First-principles data

crystal & symmetry & observed & functional & result \\
\hline
BaAsSe$_2$ & C2 & - & r2SCAN+rVV10 & G-modulus 10.7 GPa; tensile modulus 28.8 GPa; Poisson's ratio (μ) 0.35; density ρ 4.97 g/cc; bulk modulus of elasticity 31.6 GPa; universal anisotropy factor A$_U$ 6.5 \\
tetragonal perovskite TiSnO$_3$ & - & - & r2SCAN shifted to the HSE06 gap & refractive index at 589 nm (E ⊥ c) 2.46; refractive index at 589 nm for light polarized along c 2.56 \\
Sr$_3$LaNi$_2$O$_8$ & Amm2 & - & r2SCAN+U & worst-axis resistivity scaling figure of merit ρ$_0$ × λ 921 ×10⁻¹⁶ Ω m²; charge-current spin polarization P$_j$ 100 % \\
tetragonal NaNbO3 & P4/mbm & NaNbO3 (Pbcm): bulk modulus = 157.5 GPa (298 K) & DFT (r2SCAN) & rate of change of the band gap with pressure 13.6 meV/GPa; calculated volumetric deformation potential of the energy gap -1.94 eV; calculated dE_g^dir/d ln V -4.58 eV; bulk modulus of elasticity 142 GPa \\
Cs$_3$AcNp$_2$O$_9$ & P$\bar{3}$m1 & - & r2SCAN+U & size of the spin moment per neptunium atom with spin-orbit interaction included 1.02 Bohr magnetons \\
ScHfNiIr & F-43m & - & DFT (r2SCAN) & G-modulus 52.8 GPa; tensile modulus 143 GPa; Poisson's ratio (μ) 0.35; density ρ 12 g/cc; bulk modulus of elasticity 164 GPa; universal anisotropy factor A$_U$ 0.66 \\
ScMgPt2 & Fm-3m & - & DFT (r2SCAN) & per-atom electron population of the occupied Sc(3d) states 1.9; normalized first moment of the occupied Sc 3d projected density of states about E$_F$ -3.15 eV; per-atom electron population of the occupied Pt(5d) states 9.2; normalized first moment of the occupied Pt 5d projected density of states about E$_F$ -3.57 eV \\
Sc$_2$Rh$_5$ZnGe$_2$ & P4/mbm & - & DFT (r2SCAN) & hyperbolic spectral bandwidth Δ(ħω) 0.00 eV; interband ε$_2$ averaged over 800–2500 nm 44 \\
Hf$_2$ON$_2$ & P2/c & - & hybrid DFT (HSE06) & calculated direct gap E$_g$^dir 3.23 eV; calculated band gap including spin-orbit coupling 3.20 eV; calculated SOC-corrected minimum direct gap 3.24 eV \\
NpRh$_2$Ge$_2$ & I4/mmm & - & DFT (r2SCAN) & size of the spin moment per neptunium atom with spin-orbit interaction included 3.63 Bohr magnetons; total spin magnetization with SOC 4.01 μB per formula unit \\
Ca$_2$In$_4$Sn$_3$ & C2/m & - & DFT (r2SCAN) & ε$_2$^inter(3 eV) 9.4; ε$_2$^inter(5 eV) 3.8 \\
KGdBeF6 & P21/m & - & r2SCAN shifted to the HSE06 gap & principal refractive index at 589 nm (55° from a) 1.43; principal refractive index at 589 nm (axis inclined 33° to c) 1.44; refractive index along the b axis at 589 nm 1.45 \\